Task: estimate the DFT-LDA result for Cu<sub>3</sub>Li (Pm-3m, #221).
Answer: electronic density of states near the Fermi level (within about 0.4 eV) 0.291 states/eV per atom

Task: estimate the AM05 result for AlHfZr (Pm, #6).
Answer: electronic density of states near the Fermi level (within about 0.4 eV) 0.787 states/eV per atom

Task: estimate the MS1 result for Ir<sub>9</sub>Nb<sub>2</sub>Ti (P-3m1, #164).
Answer: electronic density of states near the Fermi level (within about 0.4 eV) 0.471 states/eV per atom

Q: What does DFT-LDA give for CCu<sub>3</sub> (R-3c, #167) (on the lattice of Ni3C)?
A: The electronic density of states near the Fermi level (within about 0.4 eV) is 0.498 states/eV per atom.

Q: What does DFT (PBEsol) give for Hf<sub>3</sub>NSc (Cmcm, #63)?
A: The electronic density of states near the Fermi level (within about 0.4 eV) is 0.655 states/eV per atom and the highest Γ-point phonon frequency of the simulation cell is 600.4 1/cm.

Q: What does r2SCAN meta-GGA give for HfPt<sub>2</sub>Se<sub>4</sub>Te<sub>4</sub>Zr (Cm, #8)?
A: The electronic density of states near the Fermi level (within about 0.4 eV) is 0.183 states/eV per atom.

Task: estimate the r2SCAN meta-GGA result for Al<sub>3</sub>Ru<sub>6</sub>Ta<sub>2</sub>Zn (I4mm, #107).
Answer: electronic density of states near the Fermi level (within about 0.4 eV) 0.499 states/eV per atom and highest Γ-point phonon frequency of the simulation cell 367.7 1/cm

Q: What does GFN1-xTB (tight binding) give for WSi5C6 (P3m1)?
A: The electronic density of states near the Fermi level (within about 0.4 eV) is 0.206 states/eV per atom.

Q: What does DFT (PBEsol) give for AlBa<sub>2</sub>GaSn<sub>2</sub>Zn<sub>4</sub> (Amm2, #38)?
A: The electronic density of states near the Fermi level (within about 0.4 eV) is 0.341 states/eV per atom, the modulus of rigidity (Hill average) is 28.28 GPa, the modulus of elasticity (Hill average) is 72.08 GPa, the highest Γ-point phonon frequency of the simulation cell is 262.9 1/cm, the energy of mixing ΔE<sub>mix</sub> (reference states: BaZn<sub>2</sub>AlSn and BaZn<sub>2</sub>GaSn, both in space group I4mm) is 0.519 meV atom⁻¹ and the Poisson's ratio from the Hill-averaged bulk and shear moduli is 0.274.

Q: What does optB86b-vdW give for Re<sub>3</sub>S<sub>5</sub>Te (Cm, #8)?
A: The electronic density of states near the Fermi level (within about 0.4 eV) is 0.504 states/eV per atom.

Q: What does HSE06 hybrid DFT give for MoN<sub>2</sub>RuV<sub>2</sub> (C2, #5)?
A: The electronic density of states near the Fermi level (within about 0.4 eV) is 0.361 states/eV per atom.

Task: estimate the DFT-LDA result for Co1 Cu1 Rh4 Ti6 (I4/mmm, No. 139).
Answer: electronic density of states near the Fermi level (within about 0.4 eV) 1.259 states/eV per atom, near-E<sub>F</sub> spin polarization 3.42 % and maximum spin magnetic moment on a single atom 0.557 μB

Q: What does DFT-LDA give for GeSe<sub>2</sub> (Pa-3, #205) (remark: doubtful)?
A: The electronic density of states near the Fermi level (within about 0.4 eV) is 0.339 states/eV per atom.

Task: estimate the DFT (PBEsol) result for CaAl2PtPb (Fmm2).
Answer: electronic density of states near the Fermi level (within about 0.4 eV) 0.340 states/eV per atom and highest Γ-point phonon frequency of the simulation cell 363.7 1/cm

Q: What does HSE06 hybrid DFT give for BaGa<sub>2</sub>Pt<sub>2</sub>Sn<sub>4</sub>Sr (Amm2, #38)?
A: The electronic density of states near the Fermi level (within about 0.4 eV) is 0.293 states/eV per atom, the modulus of rigidity (Hill average) is 31.09 GPa, the modulus of elasticity (Hill average) is 80.89 GPa, the highest Γ-point phonon frequency of the simulation cell is 203.7 1/cm, the energy of mixing ΔE<sub>mix</sub> (reference states: BaPtGaSn<sub>2</sub> and SrPtGaSn<sub>2</sub>, both in space group I4mm) is 1.202 meV atom⁻¹ and the Poisson's ratio from the Hill-averaged bulk and shear moduli is 0.301.

Task: estimate the N12 result for Lu2InSn3O6 (C2/m) (-3% biaxial strain in the (010) plane).
Answer: electronic density of states near the Fermi level (within about 0.4 eV) 0.130 states/eV per atom and ⟨σ<sub>∥</sub>⟩ (tension positive) -7.105 GPa

Task: estimate the r2SCAN meta-GGA result for antiperovskite CSc<sub>3</sub>Sn.
Answer: electronic density of states near the Fermi level (within about 0.4 eV) 0.445 states/eV per atom, modulus of rigidity (Hill average) 87.62 GPa, modulus of elasticity (Hill average) 206.6 GPa, elastic stiffness constant C<sub>11</sub> 234.5 GPa, elastic stiffness constant C<sub>12</sub> 43.81 GPa and elastic stiffness constant C<sub>44</sub> 82.82 GPa

Task: estimate the r2SCAN meta-GGA result for AgPdSn (Amm2, #38).
Answer: electronic density of states near the Fermi level (within about 0.4 eV) 0.299 states/eV per atom, direction-averaged ω<sub>p</sub> 6.352 eV and mean ρ<sub>0</sub> × λ over crystal directions 12.93 10⁻¹⁶ Ω m²

Task: estimate the r2SCAN meta-GGA result for Co<sub>2</sub>Sc<sub>3</sub>Zn (P4/mmm, #123).
Answer: electronic density of states near the Fermi level (within about 0.4 eV) 0.504 states/eV per atom, near-E<sub>F</sub> spin polarization 19.42 % and maximum spin magnetic moment on a single atom 1.250 μB

Task: estimate the r2SCAN+rVV10 result for NiO (P42/mmc).
Answer: electronic density of states near the Fermi level (within about 0.4 eV) 0.379 states/eV per atom

Q: What does rev-vdW-DF2 give for GeS<sub>4</sub>Si<sub>3</sub>Ta<sub>4</sub> (I-42m, #121)?
A: The electronic density of states near the Fermi level (within about 0.4 eV) is 0.416 states/eV per atom.

Task: estimate the LDA (VWN) result for NiPd (R-3m, #166).
Answer: electronic density of states near the Fermi level (within about 0.4 eV) 1.591 states/eV per atom, near-E<sub>F</sub> spin polarization -55.90 % and maximum spin magnetic moment on a single atom 0.815 μB

Q: What does DFT (PBEsol) give for AgAlSe2 (Pmn21)?
A: The electronic density of states near the Fermi level (within about 0.4 eV) is 0.046 states/eV per atom and the highest Γ-point phonon frequency of the simulation cell is 418.8 1/cm.

Task: estimate the r2SCAN+rVV10 result for TaNbMn (Ima2).
Answer: electronic density of states near the Fermi level (within about 0.4 eV) 1.060 states/eV per atom and energy of mixing ΔE<sub>mix</sub> (reference states: Nb<sub>2</sub>Mn and Ta<sub>2</sub>Mn, both in space group I4/mcm) 66.83 meV atom⁻¹